Calculated properties

Q: What does vdW-DF-cx give for In2O2Te [I4/mmm] (on the lattice of Bi2O2Te)?
A: The calculated E_gap is 0.0 eV.

Task: estimate the DFT (PBEsol) result for Cd2Zn2STe3 [Cm] (on the lattice of Mg2Zn2STe3).
Answer: calculated E_gap 0.5 eV

Q: What does DFT (PBEsol) give for HfWTi2Si4 [Pm] (+1.5% biaxial strain in the (001) plane)?
A: The calculated E_gap is 0.0 eV.

Q: What does HSE06@PBE give for HfZr3O8 [Pmm2] (-0.8% biaxial strain in the (100) plane)?
A: The calculated E_gap is 6.1 eV.

Q: What does PBE+U give for MgFeF4 [Cmmm] (-2.25% uniaxial strain along [001], other dimensions held)?
A: The calculated E_gap is 3.3 eV.

Task: estimate the DFT (PBEsol) result for FePtNi6 [P4/mmm] (+1.12% shear strain between [100] and [001]).
Answer: calculated E_gap 0.0 eV

Q: What does HSE06@PBE give for Cd2HgTe3 [I-4m2] (-2.4% biaxial strain in the (001) plane, other dimensions held) (remark: doubtful: the k-mesh, or the interpolation on it, may be too coarse)?
A: The calculated E_gap is 1.1 eV.

Q: What does HSE03 give for ZrTi3O8 [C222] (+2.4% biaxial strain in the (010) plane, other dimensions held)?
A: The calculated E_gap is 3.3 eV.

Q: What does PBEsol+D3(BJ) give for Cd2AsBr [P3m1]?
A: The calculated E_gap is 0.0 eV.

Task: estimate the r2SCAN meta-GGA result for MnGeSe3 [R3] (remark: not the ground state).
Answer: calculated E_gap 0.0 eV

Task: estimate the r2SCAN meta-GGA result for a sheet of MoSTe (-1% uniaxial strain along a shortest lattice vector).
Answer: calculated E_gap 1.1 eV

Task: estimate the r2SCAN meta-GGA result for gamma-Si3N4 [Fd-3m].
Answer: calculated E_gap 3.9 eV
Experimentally, it has a band gap of 5.05 eV (γ, spinel, direct).

Task: estimate the GLLB-SC result for Sc2InN3 [Immm].
Answer: calculated E_gap 2.7 eV

Q: What does DFT-LDA give for GeC3O8 [C2]?
A: The calculated E_gap is 4.3 eV.

Task: estimate the HSE06@PBE result for Hf2ZrS5Se [P3m1] (-1.5% biaxial strain in the (0001) plane).
Answer: calculated E_gap 1.2 eV

Q: What does DFT (PBE) give for ordered Hf0.5Zr0.5O2 [I41/a] (-0.5% uniaxial strain along [001])?
A: The calculated E_gap is 4.2 eV.

Q: What does r²SCAN+D3(BJ) give for PAsO4 [Pnma] (-1% biaxial strain in the (100) plane)?
A: The calculated E_gap is 5.4 eV.

Q: What does r2SCAN meta-GGA give for PbHgSe2 [P-6m2] (at 1 GPa)?
A: The calculated E_gap is 0.0 eV.

Q: What does LDA (VWN) give for Ca2MgF6 [P-3m1]?
A: The calculated E_gap is 6.1 eV.

Task: estimate the LAK result for TiNi2In [Fm-3m] (+1.5% biaxial strain in the (001) plane).
Answer: calculated E_gap 0.0 eV

Q: What does r2SCAN meta-GGA give for berthierite (FeSb2S4) [Pnma] (-2.4% biaxial strain in the (001) plane)?
A: The calculated E_gap is 0.4 eV.

Q: What does HSE06 hybrid DFT give for AlN?
A: The calculated E_gap is 5.4 eV.
Experimentally, it has a band gap of 6.28 eV (wurtzite, 300 K).

Task: estimate the HSE06@PBE result for CdZnGa4O8 [F-43m].
Answer: calculated E_gap 3.6 eV

Q: What does WC give for ordered Sc0.5Al0.5N [P3m1] (+3.6% uniaxial strain along [11-20])?
A: The calculated E_gap is 3.0 eV.

Task: estimate the HSE06@PBE result for ordered In0.5Al1.5O3 [Cm].
Answer: calculated E_gap 5.0 eV

Q: What does HSE06@PBE give for ordered Sn0.5Ge0.5O2 [Cmmm] (+0.5% uniaxial strain along [100])?
A: The calculated E_gap is 2.3 eV.

Q: What does r²SCAN0 give for Ga3PAsSb [P3m1]?
A: The calculated E_gap is 1.3 eV.

Task: estimate the rev-vdW-DF2 result for Hf3N2O3 [Cmcm].
Answer: calculated E_gap 3.4 eV

Task: estimate the HSE06 hybrid DFT result for WMoSe3Te [P3m1] (-0.8% uniaxial strain along [0001]).
Answer: calculated E_gap 1.0 eV

Task: estimate the LAK result for Sc4Al3N7 [R-3m] (-4.5% biaxial strain in the (0001) plane, other dimensions held).
Answer: calculated E_gap 1.0 eV

Task: estimate the GW (G0W0@PBE) result for InAl2Sb3 [P3m1] (-0.5% uniaxial strain along [0001]) (remark: doubtful: the step to a band edge, which was taken from another method's bands, may not hold here).
Answer: calculated E_gap 1.2 eV

Q: What does GW (G0W0@PBEsol) give for Ga4TeSe2S [P3m1]?
A: The calculated E_gap is 1.2 eV.